When RhNi2Al3 in P-3m1, No. 164 is calculated with LAK, the DOS near E_F (about ±0.2 eV) is 0.574 states/eV per atom.
We ran DFT (LDA) on AgSn2 in Fm-3m (remark: doubtful) and found that its DOS near E_F (about ±0.2 eV) is 0.531 states/eV per atom and its average band velocity magnitude at E_F is 10.35 10⁵ m/s.
We ran DFT-PBE on Os2CdZn4Ga in R-3m and found that its DOS near E_F (about ±0.2 eV) is 0.391 states/eV per atom.
When Fe3CoB4 in Pm, No. 6 (uniaxial strain ε = +2% along [001]) is calculated with BLYP, the DOS near E_F (about ±0.2 eV) is 0.663 states/eV per atom, the spin polarization ratio near the Fermi energy is -66.39 % and the maximum spin magnetic moment on a single atom is 1.358 μB.
When CoV2RuO6 in R3, No. 146 is calculated with DFT-r2SCAN (remark: doubtful), the DOS near E_F (about ±0.2 eV) is 0.446 states/eV per atom, the spin polarization ratio near the Fermi energy is 99.99 % and the maximum spin magnetic moment on a single atom is 2.530 μB.
When B2 ruthenium monoaluminide (uniaxial strain ε = +0.8% along [001]) is calculated with DFT-PBEsol, the DOS near E_F (about ±0.2 eV) is 0.781 states/eV per atom, the average band velocity magnitude at E_F is 5.639 10⁵ m/s, the strain energy per atom is 0.614 meV/atom and the stress along the uniaxial loading direction (positive for tension) is 1.929 GPa.
We ran DFT-PBEsol on TaTi2N3 in R32, No. 155 and found that its DOS near E_F (about ±0.2 eV) is 0.741 states/eV per atom.
We ran BLYP on elemental silver in Fm-3m, No. 225 and found that its DOS near E_F (about ±0.2 eV) is 0.277 states/eV per atom, its average band velocity magnitude at E_F is 14.29 10⁵ m/s, its Drude ħω_p (rms average over x, y and z) is 8.898 eV and its directionally averaged resistivity–mean free path product is 9.068 10⁻¹⁶ Ω m². When Ag (Fm-3m) is measured, the plasma energy is 9 eV.
We ran DFT-PBE on a sheet of VZrSe4 and found that its DOS near E_F (about ±0.2 eV) is 0.502 states/eV per atom, its spin polarization ratio near the Fermi energy is 82.00 % and its maximum spin magnetic moment on a single atom is 1.233 μB.
When beta-Ti3Au is calculated with LDA (VWN) (remark: doubtful: the average over energy may be far from the value at the Fermi level itself, and can even change the other way), the DOS near E_F (about ±0.2 eV) is 1.007 states/eV per atom.
We ran LDA+SOC on VIrSi2 in Pmc21 (remark: doubtful: the average over energy may be far from the value at the Fermi level itself, and can even change the other way) and found that its DOS near E_F (about ±0.2 eV) is 0.527 states/eV per atom.
When ScNbSe4 in P-6m2, No. 187 is calculated with DFT (LDA), the DOS near E_F (about ±0.2 eV) is 1.012 states/eV per atom.
We ran DFT-r2SCAN on fluorite-type PtSn2 (-1.6% isotropic strain within the (001) plane) and found that its DOS near E_F (about ±0.2 eV) is 0.298 states/eV per atom and its average band velocity magnitude at E_F is 9.569 10⁵ m/s.
When NbTaCSi in R3m, No. 160 (lattice parameters set to HfTaCSi values) is calculated with rev-vdW-DF2, the DOS near E_F (about ±0.2 eV) is 0.692 states/eV per atom and the average band velocity magnitude at E_F is 4.857 10⁵ m/s.
When ordered HgSe0.5Te0.5 in R-3m, No. 166 is calculated with DFT-PBEsol, the DOS near E_F (about ±0.2 eV) is 0.601 states/eV per atom and the average band velocity magnitude at E_F is 6.263 10⁵ m/s.
When TaNb2CN2 in Imm2 (-1% biaxial strain in the (010) plane) is calculated with DFT-PBE, the DOS near E_F (about ±0.2 eV) is 0.352 states/eV per atom, the strain energy per atom is 4.364 meV/atom and the mean in-plane normal stress in the tension-positive convention is -6.308 GPa.
We ran LAK on rock-salt AlAs in Fm-3m (+1.5% biaxial strain in the (001) plane) and found that its DOS near E_F (about ±0.2 eV) is 0.367 states/eV per atom, its average band velocity magnitude at E_F is 7.262 10⁵ m/s, its strain energy per atom is 5.109 meV/atom and its mean in-plane normal stress in the tension-positive convention is 2.839 GPa.
When NiCu in P-6m2 (-3% biaxial strain in the (0001) plane, other dimensions held) is calculated with DFT-PBEsol (remark: doubtful), the DOS near E_F (about ±0.2 eV) is 1.155 states/eV per atom, the strain energy per atom is 33.78 meV/atom and the mean in-plane normal stress in the tension-positive convention is -17.59 GPa.
When Ti2ZrWSi4 in Pm, No. 6 is calculated with r2SCAN+rVV10, the DOS near E_F (about ±0.2 eV) is 0.493 states/eV per atom.
When Ge3C in C2/m, No. 12 is calculated with GFN1-xTB (tight binding), the DOS near E_F (about ±0.2 eV) is 0.245 states/eV per atom.
When Pd3AuSn2 in P-3m1, No. 164 (uniaxial strain ε = -1% along [1-100]) is calculated with DFT-PBEsol, the DOS near E_F (about ±0.2 eV) is 0.347 states/eV per atom, the strain energy per atom is 0.415 meV/atom and the stress along the uniaxial loading direction (positive for tension) is -0.860 GPa.
We ran DFT-r2SCAN on Au3CuSn4 in C2/m and found that its DOS near E_F (about ±0.2 eV) is 0.317 states/eV per atom.
We ran r2SCAN+rVV10 on AgCuAl2 in P-6m2, No. 187 (under biaxial strain of +3% in the (10-10) plane, other dimensions fixed) and found that its DOS near E_F (about ±0.2 eV) is 0.239 states/eV per atom, its strain energy per atom is 21.45 meV/atom and its mean in-plane normal stress in the tension-positive convention is 7.138 GPa.
We ran DFT-r2SCAN on HfNb2 in Fd-3m, No. 227 and found that its DOS near E_F (about ±0.2 eV) is 1.855 states/eV per atom.